First-principles data

1. amorphous InGaZnO4 (cooled at 270 K/ps), O atom (bonded to 1 In and 2 Ga; to 2 In and 2 Ga without the defect; 2.60 Å from the defect) at interstitial H (charge +1; as a hydroxyl; nearest metals Zn at 2.4 Å, Zn at 2.5 Å, Zn at 2.6 Å, Ga at 2.6 Å and In at 2.6 Å): LAK on r2SCAN geometries (remark: such values missed their lab check; a learned potential made the glass) ¹⁷O C_Q 4.37 MHz
2. amorphous In-Ga-Zn oxide (In:Ga:Zn = 2:3:1), O atom (bonded to 1 In and 2 Ga at 1.88 to 2.13 Å), defect-free, quenched sample 1: r²SCAN (remark: such values missed their lab check; a learned potential made the glass) ¹⁷O C_Q 5.73 MHz, electric-field-gradient (EFG) asymmetry η 0.45
3. amorphous multicomponent oxide with In, Ga and Zn cations in a mole ratio of 3:2:1, O atom (bonded to 1 In, 1 Ga and 1 Zn; 2.73 Å from the defect) at an O vacancy holding two H (charge 0; as two H on metals; the missing O was bonded to 2 In and 1 Zn; nearest metals In at 2.0 Å, Zn at 2.3 Å, In at 2.4 Å, Ga at 2.8 Å and Ga at 3.4 Å): HSE06 on r2SCAN geometries (remark: such values missed their lab check; a learned potential made the glass) ¹⁷O C_Q -3.93 MHz
4. amorphous multicomponent oxide with In, Ga and Zn cations in a mole ratio of 2:1:3, O atom (bonded to 2 In and 2 Zn; 3.52 Å from the defect) at an O vacancy (charge 0; the missing O was bonded to 2 In and 2 Zn; nearest metals Zn at 1.6 Å, In at 1.7 Å, In at 2.4 Å, Zn at 2.4 Å and Zn at 3.7 Å): HSE06 on r2SCAN geometries (remark: such values missed their lab check; a learned potential made the glass; the sign means little, as η is near 1) ¹⁷O C_Q -2.14 MHz
5. amorphous multicomponent oxide with In, Ga and Zn cations in a mole ratio of 2:1:1, O atom (bonded to 2 In and 1 Ga; 3.96 Å from the defect) at an O vacancy holding one H (charge +1; as H on metal; the missing O was bonded to 2 In and 1 Ga; nearest metals In at 2.1 Å, In at 2.4 Å, Zn at 2.6 Å, Ga at 2.7 Å and Zn at 3.1 Å): r²SCAN (remark: such values missed their lab check; a learned potential made the glass) ¹⁷O C_Q 5.04 MHz, electric-field-gradient (EFG) asymmetry η 0.53
6. amorphous In-Ga-Zn oxide (In:Ga:Zn = 1:1:2), O atom (bonded to 1 In, 1 Ga and 2 Zn; 3.87 Å from the defect) at interstitial H (charge -1; as H on metal; nearest metals Zn at 1.7 Å, In at 1.9 Å, Zn at 2.7 Å, Ga at 2.9 Å and Zn at 3.4 Å): r²SCAN (remark: such values missed their lab check; a learned potential made the glass; usually not the lowest form at this charge; includes a lasting rearrangement of the glass) ¹⁷O C_Q -2.65 MHz, electric-field-gradient (EFG) asymmetry η 0.77
7. amorphous In-Ga-Zn oxide (In:Ga:Zn = 1:3:2), O atom (bonded to 1 In, 1 Ga and 1 Zn; 3.66 Å from the defect) at interstitial H (charge -1; as H on metal; nearest metals Zn at 1.8 Å, In at 1.9 Å, Ga at 2.7 Å, In at 3.2 Å and Ga at 3.2 Å): r²SCAN (remark: such values missed their lab check; a learned potential made the glass; usually not the lowest form at this charge) ¹⁷O C_Q 5.41 MHz, electric-field-gradient (EFG) asymmetry η 0.33
8. amorphous multicomponent oxide with In, Ga and Zn cations in a mole ratio of 1:1:4, O atom (bonded to 1 Ga and 2 Zn; to 1 Ga and 3 Zn without the defect; 3.91 Å from the defect) at an O vacancy (charge 0; the missing O was bonded to 2 In and 2 Zn; nearest metals In at 1.8 Å, In at 2.2 Å, Zn at 2.4 Å, Zn at 3.0 Å and Zn at 3.4 Å): LAK on r2SCAN geometries (remark: such values missed their lab check; a learned potential made the glass; it may ionize in a larger cell) ¹⁷O C_Q -3.90 MHz
9. amorphous indium gallium oxide with an atomic In:Ga ratio of 1:1, O atom (bonded to 3 In and 1 Ga at 1.92 to 2.42 Å), defect-free quenched configuration #1: HSE06 on r2SCAN geometries (remark: such values missed their lab check; a learned potential made the glass) ¹⁷O C_Q -3.91 MHz
10. amorphous multicomponent oxide with In, Ga and Zn cations in a mole ratio of 3:1:2, O atom (bonded to 2 In and 1 Zn; 3.22 Å from the defect) at an O vacancy (charge 0; the missing O was bonded to 1 In, 1 Ga and 2 Zn; nearest metals Ga at 1.7 Å, Zn at 1.8 Å, Zn at 1.9 Å, In at 2.6 Å and Ga at 3.3 Å): HSE06 on r2SCAN geometries (remark: such values missed their lab check; a learned potential made the glass) ¹⁷O C_Q 4.78 MHz
11. amorphous gallium zinc oxide with an atomic Ga:Zn ratio of 1:5, O atom (bonded to 1 Ga and 3 Zn at 1.83 to 2.30 Å), defect-free quenched configuration #1: HSE06 on r2SCAN geometries (remark: such values missed their lab check; a learned potential made the glass) ¹⁷O C_Q 2.62 MHz
12. amorphous In-Ga oxide (In:Ga = 2:1), O atom (bonded to 3 In and 1 Ga; 3.99 Å from the defect) at interstitial H (charge +1; as a hydroxyl; nearest metals In at 2.4 Å, In at 2.6 Å, In at 2.7 Å, In at 2.7 Å and Ga at 2.9 Å): LAK on r2SCAN geometries (remark: such values missed their lab check; a learned potential made the glass) ¹⁷O C_Q -1.55 MHz
13. amorphous multicomponent oxide with In, Ga and Zn cations in a mole ratio of 5:1:3, O atom (bonded to 3 In; 2.00 Å from the defect) at interstitial H (charge +1; as a hydroxyl; nearest metals In at 2.6 Å, Zn at 2.6 Å, In at 2.6 Å, In at 2.6 Å and In at 2.7 Å): LAK on r2SCAN geometries (remark: such values missed their lab check; a learned potential made the glass) ¹⁷O C_Q 3.34 MHz
14. amorphous multicomponent oxide with In, Ga and Zn cations in a mole ratio of 3:1:1, O atom (bonded to 1 In and 2 Zn; 3.03 Å from the defect) at interstitial H (charge -1; as a hydroxyl; nearest metals In at 2.6 Å, In at 2.6 Å, In at 3.2 Å, Ga at 3.3 Å and Zn at 3.7 Å): LAK on r2SCAN geometries (remark: such values missed their lab check; a learned potential made the glass; metals trap two of the electrons, and in HSE06 such forms are almost never as stable as charge +1) ¹⁷O C_Q 4.38 MHz
15. amorphous multicomponent oxide with In, Ga and Zn cations in a mole ratio of 5:1:6, O atom (bonded to 3 In and 1 Ga; 3.51 Å from the defect) at an O vacancy holding one H (charge +1; as H on metal; the missing O was bonded to 1 In, 1 Ga and 2 Zn; nearest metals Ga at 1.8 Å, Zn at 2.0 Å, In at 2.1 Å, Zn at 2.7 Å and Zn at 3.0 Å): LAK on r2SCAN geometries (remark: such values missed their lab check; a learned potential made the glass) ¹⁷O C_Q -1.91 MHz
16. amorphous indium zinc oxide with an atomic In:Zn ratio of 1:2, O atom (bonded to 3 In and 1 Zn; 3.12 Å from the defect) at an O vacancy holding one H (charge +1; as H on metal; the missing O was bonded to 2 In and 2 Zn; nearest metals Zn at 1.9 Å, In at 2.1 Å, In at 2.3 Å, Zn at 2.9 Å and Zn at 3.5 Å): LAK on r2SCAN geometries (remark: such values missed their lab check; a learned potential made the glass) ¹⁷O C_Q 1.90 MHz